First-principles data

Within mTASK, Ta2Se8ICl (P1) (remark: doubtful: the cells may differ in a second way, such as a distortion that only some of them made, so their differences needn't come from the stated change) is found to have a computed band-gap energy of 0.21 eV. Mg2LaAs2 (P-3m1) (+3% biaxial strain in the (0001) plane) was studied in DFT-HSE06, where its computed band-gap energy equals 0.00 eV. YSc2AlN4 (C2/m) (ε_biax = -1% in the (010) plane) was studied in optB88-vdW, where its computed band-gap energy equals 0.35 eV. Within TM, FeSn (P6/mmm) (on the lattice of FeGe) is found to have a computed band-gap energy of 0.00 eV. Hf3NiN (Cmcm) was studied in DFT-r2SCAN, where its computed band-gap energy equals 0.00 eV. Within HSE03, Ba4PdCuZn2 (P-6m2) is found to have a computed band-gap energy of 0.00 eV. C4H5IN2O (P-1) (-1.5% biaxial strain in the (010) plane) was studied in rVV10, where its computed band-gap energy equals 3.11 eV. Within HSE06@PBE, SnSi3O8 (Immm) is found to have a computed band-gap energy of 5.70 eV. Within DFT-r2SCAN, Hf4Fe3Pt (Pmmm) (no spin) is found to have a computed band-gap energy of 0.00 eV. Measurements on unstrained SiO2 (phase not stated) find a band gap of 9.0 eV (300 K). coesite (silica) (-2.4% [001] uniaxial strain, lateral dimensions fixed) was studied in DFT-HSE06 (remark: doubtful: a label or description may not fit the structure that was computed), where its computed band-gap energy equals 7.81 eV. Within DFT-PBEsol, WPt5 (P4/mmm) (at 20 GPa) is found to have a computed band-gap energy of 0.00 eV. Within DFT-PBEsol, Hf3Nb3Pt2 (Pmm2) (-4.5% [010] uniaxial strain, lateral dimensions fixed) is found to have a computed band-gap energy of 0.00 eV.